{"formula": "Pb3Se2Te", "sg": "P-3m1", "xc": "B3LYP+SOC", "theoretical VBM–CBM gap [eV]": 0.5}
{"formula": "TiPtHg", "sg": "P4/nmm", "case": "+1.2% shear strain between [100] and [001]", "xc": "DFT-PBEsol", "remark": "without LO-TO splitting", "maximum zone-center phonon frequency (no LO-TO splitting) [cm⁻¹]": 263}
{"formula": "TaAlB", "sg": "Cmcm", "xc": "DFT-r2SCAN", "a [Å]": 3.316, "lattice parameter b [Å]": 14.57, "unit-cell edge length c [Å]": 3.091, "calculated density [g/cm3]": 9.733, "mean nearest-neighbour (NN) spacing [Å]": 2.227, "average nearest-neighbor distance around Al (CN = 9) [Å]": 2.706}
{"formula": "Cd2Si2PSbAs2", "sg": "C2", "xc": "DFT-r2SCAN", "cell volume per atom [Å3/atom]": 25}
{"formula": "KRb3Sr4Bi3As", "sg": "I4mm", "xc": "r²SCAN+SOC", "theoretical VBM–CBM gap [eV]": 0.8}
{"formula": "KBiZr2O6", "sg": "P4mm", "case": "on the lattice of KBiTi2O6", "xc": "DFT (LDA)", "theoretical smallest valence-to-conduction band gap at the same k-point [eV]": 3.544}
{"formula": "NaPbSb (sodium lead antimonide)", "sg": "P4/nmm", "xc": "DFT-PBEsol", "remark": "without LO-TO splitting", "maximum zone-center phonon frequency (no LO-TO splitting) [cm⁻¹]": 143}
{"formula": "RuIr2Cu intermetallic", "sg": "P4/mmm", "xc": "PET-OMat-S (machine-learned potential)", "cell volume per atom [Å3/atom]": 14}
{"formula": "Ir3Cu intermetallic", "sg": "P4/mmm", "xc": "HISS", "cell volume per atom [Å3/atom]": 13}
{"formula": "CuHg2GaTe4 (copper mercury gallium telluride)", "sg": "Cm", "xc": "MACE-MPA-0 (machine-learned potential)", "cell volume per atom [Å3/atom]": 33}
{"formula": "Co2RhNi3Mg6 intermetallic", "sg": "Immm", "case": "+2% biaxial (001) strain at constant perpendicular cell length", "xc": "DFT-PBEsol", "remark": "without LO-TO splitting", "maximum zone-center phonon frequency (no LO-TO splitting) [cm⁻¹]": 323}
{"formula": "ScAuO2 (scandium gold oxide)", "sg": "P63/mmc", "xc": "DD-r²SCANH", "theoretical smallest valence-to-conduction band gap at the same k-point [eV]": 3.385}
{"formula": "PdSnS2", "sg": "R-3m", "xc": "DFT-HSE06", "cell volume per atom [Å3/atom]": 18}
{"formula": "InGa3Te3S", "sg": "P3m1", "xc": "HSE06+D3", "cell volume per atom [Å3/atom]": 30}
{"formula": "Y2RhCdAl4 intermetallic", "sg": "Amm2", "xc": "DFT-PBEsol", "enthalpy of formation [eV per atom]": -0.6}
{"formula": "ZrRuBr6 (zirconium ruthenium bromide)", "sg": "P31m", "xc": "r²SCAN+rVV10", "cell volume per atom [Å3/atom]": 29}
{"formula": "LiNbO2 (lithium niobium oxide)", "sg": "R3m", "xc": "DFT-r2SCAN", "theoretical VBM–CBM gap [eV]": 1.9}
{"formula": "Ca3Pd2Au intermetallic", "sg": "P4/mmm", "xc": "DFT-PBEsol", "cell volume per atom [Å3/atom]": 21}
{"formula": "GeSiC", "sg": "P3m1", "case": "under 3 GPa pressure", "xc": "DFT-r2SCAN", "minimum optical phonon frequency ω_min at the Γ point (imaginary modes negative) [cm⁻¹]": 91.16}
{"formula": "ScCuAu3Sn intermetallic", "sg": "R3m", "xc": "DFT-PBEsol", "remark": "doubtful: the cell and its end members may not have kept one structure", "mixing energy relative to ScCu4Sn and ScAu4Sn in the F-43m structure [meV/atom]": -31.49}
{"formula": "delta-Pd2Al3", "xc": "optB88-vdW", "remark": "without LO-TO splitting", "maximum zone-center phonon frequency (no LO-TO splitting) [cm⁻¹]": 318}
{"formula": "ScSnO2 (scandium tin oxide)", "sg": "R-3m", "xc": "SOGGA", "DOS near EF (about ±0.2 eV) [states/eV per atom]": 0.105}
{"formula": "TaIrGe (tantalum iridium germanide)", "sg": "F-43m", "xc": "WC", "directionally averaged hole effective mass (harmonic mean) [m_e]": 0.661}
{"formula": "Sc6Al2NO", "sg": "Fm-3m", "xc": "SevenNet-0 (machine-learned potential)", "longitudinal wave speed cL in a polycrystal [km s⁻¹]": 6.761, "polycrystalline shear wave velocity [km s⁻¹]": 3.814, "θD from the mean sound velocity [K]": 488.5}
{"formula": "LiLa2CuO2S2", "sg": "P-4m2", "case": "-0.8% biaxial strain in the (100) plane", "xc": "DFT-r2SCAN", "unit-cell edge length c [Å]": 8.492, "calculated density [g/cm3]": 5.455, "mean nearest-neighbour (NN) spacing [Å]": 2.370, "minimum first-shell coordination distance d_min of O [Å]": 2.350, "first-shell O bond distance (max.) [Å]": 2.366, "strain perpendicular to the (100) plane [%]": 0.444}
{"formula": "AgAl3 intermetallic", "sg": "P21/m", "xc": "HISS", "remark": "doubtful: the k-mesh, or the interpolation on it, may be too coarse", "DOS near EF (about ±0.2 eV) [states/eV per atom]": 0.359}
{"formula": "TaZrMn4 intermetallic", "sg": "F-43m", "xc": "DFT-PBEsol", "elastic stiffness coefficient c44 [GPa]": 60.95, "maximum spin magnetic moment on a single atom [Bohr magnetons]": 0.770, "Poisson's ratio (Hill)": 0.376, "longitudinal wave speed cL in a polycrystal [km s⁻¹]": 5.486, "polycrystalline shear wave velocity [km s⁻¹]": 2.448, "θD from the mean sound velocity [K]": 347.2}
{"formula": "Be4Si3CN8", "sg": "C2", "xc": "DFT-PBEsol", "theoretical VBM–CBM gap [eV]": 3.5}
{"formula": "LaHfIr2", "sg": "P4/mmm", "xc": "DFT-r2SCAN", "product of resistivity and electron mean free path in the ab plane [10⁻¹⁶ Ω m²]": 11.31, "ρλ along the c-axis [10⁻¹⁶ Ω m²]": 9.299}
{"formula": "Pt2Zn2Ga intermetallic", "sg": "P-3m1", "xc": "SevenNet-0 (machine-learned potential)", "bulk modulus [GPa]": 121}
{"formula": "FeNi5 intermetallic", "sg": "Cmmm", "case": "in the unit cell of PdNi5", "xc": "PBEsol+DMFT", "largest long-lived d-shell local moment in the paramagnetic state [Bohr magnetons]": 2.627, "largest instantaneous d-shell magnetic moment [Bohr magnetons]": 2.821}
{"formula": "hexagonal ZrO", "sg": "P-62m", "xc": "DFT-r2SCAN", "minimum optical phonon frequency ω_min at the Γ point (imaginary modes negative) [cm⁻¹]": 190.0}